DFT results

Formula; Symmetry; System; Theory; Remark; Result
TiPdSi2; Pmc21; (110) surface, 8.8 Å film; revPBE; -; DOS near EF (about ±0.2 eV) 0.546 states/eV per atom
orthorhombic FeNiB2; Pmn21; (010) surface, 5.2 Å thick film; DFT (PBE); doubtful; DOS near EF (about ±0.2 eV) 0.947 states/eV per atom
hexagonal Nb2CP; P63/mmc; (11-20) surface, 6.5 Å thick film; DFT (PBEsol); -; DOS near EF (about ±0.2 eV) 0.597 states/eV per atom
hexagonal PdAg3; P-6m2; (11-20) surface, 7.0 Å thick film; DFT (r2SCAN); -; DOS near EF (about ±0.2 eV) 0.429 states/eV per atom
B20 MnSi; P213; (001) surface, 9.0 Å thick film; DFT (LDA); -; "DOS near EF (about ±0.2 eV) 0.597 states/eV per atom; spin polarization near EF -23.61 %; largest local spin magnetic moment μ_spin 3.118 μB"
orthorhombic ScGe; Cmcm; (010) surface, 10.0 Å thick film; DFT (LDA); -; DOS near EF (about ±0.2 eV) 0.558 states/eV per atom
tetragonal Ti2CN; P4/mmm; (110) surface, 8.5 Å thick film; revPBE; -; DOS near EF (about ±0.2 eV) 0.244 states/eV per atom
rutile-type IrO2; -; -; optB86b-vdW; -; DOS near EF (about ±0.2 eV) 0.486 states/eV per atom
hcp Ni; P63/mmc; (10-10) surface, 8.6 Å thick film; DFT (r2SCAN); -; "DOS near EF (about ±0.2 eV) 1.282 states/eV per atom; spin polarization near EF -77.86 %; largest local spin magnetic moment μ_spin 0.917 μB"
orthorhombic ordered RuP0.5As0.5; Pmn21; (100) surface, 6.4 Å thick film; DFT (PBE); -; DOS near EF (about ±0.2 eV) 0.841 states/eV per atom
orthorhombic ordered WSi0.5Ge1.5; Amm2; (010) surface, 9.4 Å thick film; DFT (PBE); -; DOS near EF (about ±0.2 eV) 0.576 states/eV per atom
TiNbB2; Amm2; (010) surface, 8.2 Å film; DFT (LDA); -; DOS near EF (about ±0.2 eV) 0.735 states/eV per atom